unsupported 5-cation-layer (111) slab cleaved from ferroelectric o-ZrO₂ (Pca21), unpassivated film, in-plane lattice biaxially strained by +1.5%, c is the polar axis by r²SCAN+rVV10 (remark: not checked against measurements) => in-plane stress along the cell's 7.28 Å edge (of the equally strained bulk crystal, positive if tensile) 4.81 GPa, in-plane stress perpendicular to the cell's 7.28 Å edge (of the equally strained bulk crystal, positive if tensile) 5.09 GPa, in-plane shear stress magnitude along the cell's 7.28 Å edge (of the equally strained bulk crystal) 0.48 GPa